Task: estimate the HSE06 result for the Σ13 (510)[001] symmetric tilt grain boundary in diamond-cubic Ge (remark: not checked against measurements; may depend on the cell's size).
Answer: γGB 0.616 J/m²